1. LiTaO₃ (lithium tantalate) (R3c, #161), LiNbO₃ structure, under uniaxial tensile stress along [101̄1]: DFT-r2SCAN (remark: past the first instability in r2SCAN) shortest Li–O bond length at peak stress among bonds present in the unstrained crystal 2.01 angstrom, maximum Li–O bond length at peak stress (bonds as defined in the unstrained crystal) 3.62 angstrom, shortest Ta–O bond length at peak stress among bonds present in the unstrained crystal 1.83 angstrom, maximum Ta–O bond length at peak stress (bonds as defined in the unstrained crystal) 2.42 angstrom